Calculations on rhombohedral silver fulminate (AgCNO) with DFT (r2SCAN) yield an electrons per atom (filled shells, Ag 4d) of 9.8, a band centre from the valence band top (filled shells, Ag 4d) of -2.69 eV, an electrons per atom (filled shells, C 2p) of 2.8, a band centre from the valence band top (filled shells, C 2p) of -3.64 eV, an electrons per atom (filled shells, O 2p) of 4.5 and a band centre from the valence band top (filled shells, O 2p) of -4.48 eV. Calculations on CdReO4F (space group C2/m) with DFT (r2SCAN) yield an electrons per atom (filled shells, Cd 4d) of 9.9, a band centre from the valence band top (filled shells, Cd 4d) of -5.26 eV, an electrons per atom (filled shells, Re 5d) of 3.8, a band centre from the valence band top (filled shells, Re 5d) of -4.40 eV, an electrons per atom (filled shells, O 2p) of 4.8 and a band centre from the valence band top (filled shells, O 2p) of -2.29 eV. Calculations on Nb6CrRu5 (space group Cmmm) with DFT (r2SCAN) yield an electrons per atom (filled shells, Nb 4d) of 4.1, a band centre from the Fermi level (filled shells, Nb 4d) of -3.33 eV, an electrons per atom (filled shells, Cr 3d) of 5.2, a band centre from the Fermi level (filled shells, Cr 3d) of -2.07 eV, an electrons per atom (filled shells, Ru 4d) of 7.2 and a band centre from the Fermi level (filled shells, Ru 4d) of -3.54 eV. With DFT (r2SCAN), we obtain for Y5GaSi2 (space group I4/mcm) an electrons per atom (filled shells, Si 3p) of 3.1 and a band centre from the Fermi level (filled shells, Si 3p) of -2.51 eV. Calculations on TiMnCoGa (space group Pmmm) with DFT (r2SCAN) yield an electrons per atom (filled shells, Ga 4s) of 1.2, a band centre from the Fermi level (filled shells, Ga 4s) of -7.39 eV, an electrons per atom (filled shells, Ga 4p) of 2.7 and a band centre from the Fermi level (filled shells, Ga 4p) of -3.32 eV. Calculations on NiTaO4 (space group I41md) with r2SCAN+U yield an electrons per atom (filled shells, Ni 3d) of 8.0, a band centre from the valence band top (filled shells, Ni 3d) of -3.29 eV, an electrons per atom (filled shells, Ta 5d) of 2.3, a band centre from the valence band top (filled shells, Ta 5d) of -4.17 eV, an electrons per atom (filled shells, O 2p) of 4.9 and a band centre from the valence band top (filled shells, O 2p) of -2.92 eV. With DFT (r2SCAN), we obtain for Fe8Si2B3 (space group Pmmn) an electrons per atom (filled shells, Fe 3d) of 6.8, a band centre from the Fermi level (filled shells, Fe 3d) of -2.98 eV, an electrons per atom (filled shells, Si 3p) of 3.1, a band centre from the Fermi level (filled shells, Si 3p) of -4.79 eV, an electrons per atom (filled shells, B 2p) of 2.8 and a band centre from the Fermi level (filled shells, B 2p) of -5.33 eV. Calculations on 6H-Ba3CdRu2O9 with DFT (r2SCAN) yield an electrons per atom (filled shells, O 2p) of 5.1 and a band centre from the valence band top (filled shells, O 2p) of -2.70 eV. With DFT (r2SCAN), we obtain for Hf2Ni3Cu2 (space group C2/m) an electrons per atom (filled shells, Hf 5d) of 3.2, a band centre from the Fermi level (filled shells, Hf 5d) of -2.81 eV, an electrons per atom (filled shells, Ni 3d) of 8.9, a band centre from the Fermi level (filled shells, Ni 3d) of -2.24 eV, an electrons per atom (filled shells, Cu 3d) of 9.7 and a band centre from the Fermi level (filled shells, Cu 3d) of -3.46 eV. With DFT (r2SCAN), we obtain for ErZnTl (space group P6_3/mmc) an electrons per atom (filled shells, Er 5d) of 2.3, a band centre from the Fermi level (filled shells, Er 5d) of -2.24 eV, an electrons per atom (filled shells, Zn 3d) of 9.9, a band centre from the Fermi level (filled shells, Zn 3d) of -7.59 eV, an electrons per atom (filled shells, Tl 6s) of 1.4 and a band centre from the Fermi level (filled shells, Tl 6s) of -7.45 eV. With DFT (r2SCAN), we obtain for Ni3InSn5 (space group P6/mmm) an electrons per atom (filled shells, Ni 3d) of 8.9, a band centre from the Fermi level (filled shells, Ni 3d) of -2.05 eV, an electrons per atom (filled shells, In 5s) of 1.6, a band centre from the Fermi level (filled shells, In 5s) of -4.25 eV, an electrons per atom (filled shells, In 5p) of 1.4 and a band centre from the Fermi level (filled shells, In 5p) of -4.02 eV. With r2SCAN+rVV10, we obtain for Ba6SbAs2I3 (space group C2/m) an electrons per atom (filled shells, Ba 5p) of 6.0, a band centre from the valence band top (filled shells, Ba 5p) of -13.03 eV, an electrons per atom (filled shells, Sb 5s) of 1.8, a band centre from the valence band top (filled shells, Sb 5s) of -7.14 eV, an electrons per atom (filled shells, Sb 5p) of 5.0 and a band centre from the valence band top (filled shells, Sb 5p) of -0.27 eV. With DFT (r2SCAN), we obtain for SrYCuSe3 (space group Cmcm) an electrons per atom (filled shells, Y 4d) of 1.9, an electrons per atom (filled shells, Cu 3d) of 9.8, a band centre from the valence band top (filled shells, Cu 3d) of -1.86 eV, an electrons per atom (filled shells, Se 4p) of 5.0 and a band centre from the valence band top (filled shells, Se 4p) of -2.78 eV. With DFT (r2SCAN), we obtain for YRhIn (space group P-62m) an electrons per atom (filled shells, Y 4d) of 2.0, a band centre from the Fermi level (filled shells, Y 4d) of -2.31 eV, an electrons per atom (filled shells, Rh 4d) of 8.5, a band centre from the Fermi level (filled shells, Rh 4d) of -2.22 eV, an electrons per atom (filled shells, In 5s) of 1.1 and a band centre from the Fermi level (filled shells, In 5s) of -5.99 eV. Calculations on vacancy-ordered double perovskite Tl2ZrCl6 (space group Fm-3m) with r2SCAN+rVV10 yield an electrons per atom (filled shells, Tl 6s) of 2.0, a band centre from the valence band top (filled shells, Tl 6s) of -2.55 eV, an electrons per atom (filled shells, Tl 6p) of 0.6, an electrons per atom (filled shells, Zr 4d) of 2.4, an electrons per atom (filled shells, Cl 3p) of 5.4 and a band centre from the valence band top (filled shells, Cl 3p) of -1.36 eV. With DFT (r2SCAN), we obtain for Y4RhCu2Zn (space group R-3m) an electrons per atom (filled shells, Zn 3d) of 9.9 and a band centre from the Fermi level (filled shells, Zn 3d) of -7.19 eV. Calculations on ScHfZnAl (space group P4mm) with DFT (r2SCAN) yield an electrons per atom (filled shells, Sc 3d) of 2.1, a band centre from the Fermi level (filled shells, Sc 3d) of -1.88 eV, an electrons per atom (filled shells, Hf 5d) of 3.4, a band centre from the Fermi level (filled shells, Hf 5d) of -2.19 eV, an electrons per atom (filled shells, Zn 3d) of 9.9 and a band centre from the Fermi level (filled shells, Zn 3d) of -7.57 eV. Calculations on K4Y3ScTe8 (space group R-3m) with r2SCAN+rVV10 yield an electrons per atom (filled shells, K 3p) of 6.0, a band centre from the valence band top (filled shells, K 3p) of -13.88 eV, an electrons per atom (filled shells, Y 4d) of 1.8, an electrons per atom (filled shells, Sc 3d) of 1.6, a band centre from the valence band top (filled shells, Sc 3d) of -1.89 eV and an electrons per atom (filled shells, Te 5s) of 1.7. With r2SCAN+rVV10, we obtain for TlInBi (space group P-6m2) an electrons per atom (filled shells, Tl 6s) of 1.7, a band centre from the Fermi level (filled shells, Tl 6s) of -5.65 eV, an electrons per atom (filled shells, Tl 6p) of 1.4, an electrons per atom (filled shells, In 5s) of 1.3, a band centre from the Fermi level (filled shells, In 5s) of -4.72 eV and an electrons per atom (filled shells, In 5p) of 1.7. With DFT (r2SCAN), we obtain for Cu3Cr4Ti2Se12 (space group C2/c) an electrons per atom (filled shells, Cu 3d) of 9.7, a band centre from the Fermi level (filled shells, Cu 3d) of -2.14 eV, an electrons per atom (filled shells, Cr 3d) of 4.7, a band centre from the Fermi level (filled shells, Cr 3d) of -2.21 eV, an electrons per atom (filled shells, Ti 3d) of 2.6 and a band centre from the Fermi level (filled shells, Ti 3d) of -2.82 eV. Calculations on Sc6InAl (space group P4/mmm) with DFT (r2SCAN) yield an electrons per atom (filled shells, Al 3p) of 2.8 and a band centre from the Fermi level (filled shells, Al 3p) of -1.83 eV. Calculations on NaYbSe2 (space group R-3m) with DFT (r2SCAN) yield an electrons per atom (filled shells, Yb 5d) of 1.9, an electrons per atom (filled shells, Yb 4f) of 13.3, a band centre from the Fermi level (filled shells, Yb 4f) of -1.49 eV, an electrons per atom (filled shells, Se 4p) of 4.8 and a band centre from the Fermi level (filled shells, Se 4p) of -1.66 eV. Calculations on CsRbTl2Te2 (space group P-3m1) with r2SCAN+rVV10 yield an electrons per atom (filled shells, Tl 6p) of 1.3, an electrons per atom (filled shells, Te 5s) of 1.8, a band centre from the valence band top (filled shells, Te 5s) of -10.12 eV, an electrons per atom (filled shells, Te 5p) of 4.7 and a band centre from the valence band top (filled shells, Te 5p) of -1.51 eV. Calculations on YMn6Sn6 (space group P6/mmm) with DFT (r2SCAN) yield an electrons per atom (filled shells, Sn 5p) of 3.0 and a band centre from the Fermi level (filled shells, Sn 5p) of -3.26 eV.